At the r2SCAN molecular dynamics level, the recoil ejection of Cl from the surface of Si(100)-(2×1), with one H on each dimer atom, then modified (added HCl: 5.1 per nm²) (kick along the outward normal to the Cl atom, which has 1 Cl-Si bond to the surface and is outermost, 1.18 nm² cell at 0 K) (remark: not checked against measurements) shows an estimated asymptotic outward kinetic energy of Cl3Si for an initial recoil energy of 4.585 eV of 0.01 eV, an estimated asymptotic outward kinetic energy of Cl3Si for an initial recoil energy of 4.787 eV of 0.19 eV, an estimated asymptotic outward kinetic energy of Cl3Si for an initial recoil energy of 5.218 eV of 0.44 eV and an estimated asymptotic outward kinetic energy of Cl3Si for an initial recoil energy of 6.199 eV of 0.63 eV.